| Compound | Case | Theory | Remark | ΔE_rxn (electronic) [eV] | Reaction Gibbs energy at 200 °C with all gaseous species at partial pressures of 1 bar [eV] | Reaction Gibbs energy at 300 °C with all gaseous species at partial pressures of 1 bar [eV] | Reaction Gibbs energy at 400 °C with all gaseous species at partial pressures of 1 bar [eV] |
|---|---|---|---|---|---|---|---|
| reaction Ni(dmap)2(g) + SiH4(g) → NiSi(s) + 2 CH3N(CH3)CH2C(CH3)O(g) + 3 H2(g) | dmap: 1-dimethylamino-2-propoxide | RPBE//rev-vdW-DF2 | this method missed its lab check, putting depositions too far uphill | -0.77 | -3.52 | -4.01 | -4.51 |
| the reaction Ru(MeCp)2(g) + 32/3 H2(g) → Ru(s) + 19/6 C2H4(g) + 17/3 CH4(g) | - | RPBE//rev-vdW-DF2 | this method missed its lab check, putting depositions too far uphill | -6.64 | -4.36 | -4.20 | -4.00 |
| reaction 2 Ni(iPr-dad)2(g) + SiHCl3(g) → Ni2Si(s) + 4 CH3CHCH2(g) + 4 CH3CN(g) + 4 C2H4(g) + 4 HCN(g) + 3 H2(g) + 3 HCl(g) | iPr-dad: 1,4-diisopropyl-1,4-diazabutadiene | rev-vdW-DF2 | this method missed its lab check, putting depositions too far uphill | 16.30 | -0.77 | -3.88 | -6.97 |
| reaction 2/3 Ru3(CO)12(g) + 3 SiH4(g) → Ru2Si3(s) + 8 CO(g) + 6 H2(g) | - | r2SCAN+rVV10//rev-vdW-DF2 | this method missed its lab check, putting depositions too far uphill | 3.20 | -3.92 | -5.27 | -6.61 |
| reaction Rh(EtCp)(chd)(g) + 9/4 CH3OH(g) → Rh(s) + 13/2 C2H4(g) + 9/4 CO(g) | chd: 1,3-cyclohexadiene | optB88-vdW//rev-vdW-DF2 | this method missed its lab check, putting depositions too far uphill | 4.66 | -0.28 | -1.20 | -2.10 |
| reaction Ir(C2H4)2Cp(g) + 9/2 N2H4(g) → Ir(s) + 9 HCN(g) + 11 H2(g) | - | r2SCAN+rVV10//rev-vdW-DF2 | this method missed its lab check, putting depositions too far uphill | 11.11 | -1.42 | -3.42 | -5.45 |
| MoBr₄ (g) + 4 SiH(CH₃)₃ (g) = Mo (s) + 4 SiBr(CH₃)₃ (g) + 2 H₂ (g) | - | RPBE//rev-vdW-DF2 | this method missed its lab check, putting depositions too far uphill | -2.45 | -2.76 | -2.81 | -2.87 |
| the reaction Rh(acac)3(g) + AlH3(N(CH3)3)(g) → RhAl(s) + N(CH3)3(g) + 3 CH2CCHCCH(g) + 6 H2O(g) | acac: acetylacetonate | RPBE//rev-vdW-DF2 | this method missed its lab check, putting depositions too far uphill | 6.95 | -0.05 | -1.42 | -2.77 |